First-principles data

Formula; Symmetry; Theory; Mean atomic volume [A^3/atom]
Zr2NiSrN4; Cmcm; r²SCAN; 13